Formula & Space group & Theory & Remark & B/G ratio & P-wave velocity V$_P$ [km/s] & Transverse sound velocity [km/s] & Average sound velocity [km/s] & Debye temperature θ$_D$ [K] & Minimum lattice thermal conductivity [W/m-K] \\
\hline
Cs$_3$Al$_2$F$_9$ & P6$_3$/mmc, No. 194 & r2SCAN & - & 2.15 & 3.18 & 1.70 & 1.90 & 218 & 0.54 \\
HoRh3Si2 & P6/mmm & r2SCAN & metallic, and in good metals electrons carry most of the heat & 1.74 & 6.06 & 3.45 & 3.84 & 456 & 1.1 \\
LaMg$_2$Rh & Cmcm, No. 63 & r2SCAN & metallic, and in good metals electrons carry most of the heat & 2.50 & 3.93 & 2.01 & 2.25 & 235 & 0.54 \\
Ca$_2$ScHfO$_6$ & P2$_1$/c, No. 14 & r2SCAN & metallic, and in good metals electrons carry most of the heat & 2.51 & 6.59 & 3.36 & 3.77 & 481 & 1.4 \\
Ca2Sn3O8 & P63mc & r2SCAN & - & 3.01 & 5.72 & 2.74 & 3.08 & 379 & 1.1 \\
SrZnPdF$_6$ & P312, No. 149 & r2SCAN & - & 3.25 & 4.68 & 2.19 & 2.46 & 297 & 0.83 \\
Ba$_8$RhIn$_2$ & C2/m, No. 12 & r2SCAN & metallic, and in good metals electrons carry most of the heat & 2.14 & 1.98 & 1.06 & 1.19 & 95 & 0.17 \\
Ba$_2$Mg$_3$Zn & R-3m, No. 166 & r2SCAN & metallic, and in good metals electrons carry most of the heat & 2.18 & 3.29 & 1.76 & 1.96 & 185 & 0.38 \\
Ta$_3$Nb$_3$Sb$_2$ & Pmm2, No. 25 & r2SCAN & metallic, and in good metals electrons carry most of the heat & 2.11 & 5.07 & 2.74 & 3.05 & 345 & 0.84 \\
Ba2Pd4ZnGa3 & P-4m2 & r2SCAN & metallic, and in good metals electrons carry most of the heat & 3.89 & 3.63 & 1.59 & 1.80 & 193 & 0.50 \\
Ba$_2$Mg$_2$Ga & C2/c, No. 15 & r2SCAN & metallic, and in good metals electrons carry most of the heat & 1.77 & 3.26 & 1.85 & 2.06 & 189 & 0.37 \\
Sr2PdIn3 & P63/mmc & r2SCAN & metallic, and in good metals electrons carry most of the heat & 1.74 & 3.67 & 2.09 & 2.32 & 233 & 0.50 \\
Cr(O$_2$)F$_4$ & P-1, No. 2 & r2SCAN+rVV10 & - & 2.11 & 3.35 & 1.81 & 2.02 & 255 & 0.70 \\
Sc2AsP & R-3m & r2SCAN & metallic, and in good metals electrons carry most of the heat & 1.50 & 6.66 & 3.96 & 4.38 & 484 & 1.1 \\
Sr$_2$CuRhO$_5$ & Cmc2$_1$, No. 36 & r2SCAN & - & 2.00 & 5.27 & 2.88 & 3.22 & 408 & 1.1 \\
Tutton salt Tl$_2$Mg(SO$_4$)$_2$·6H$_2$O & - & r2SCAN & - & 2.98 & 3.31 & 1.59 & 1.79 & 240 & 0.73 \\